a free-standing (011) film of 8 cation layers cut from monoclinic (P21/c) Hf0.5Zr0.5O2, Hf and Zr in alternate planes, with 1 × (O replaced by 2 Cl) on each face per 38 Å² cell / r²SCAN+rVV10 (remark: not checked against measurements) / mean metal–ligand bond distance ⟨d⟩ in metal layer 7 numbered from the termination with the higher vacuum level: 2.127 Å / mean metal–ligand bond distance ⟨d⟩ in metal layer 8 numbered from the termination with the higher vacuum level: 2.174 Å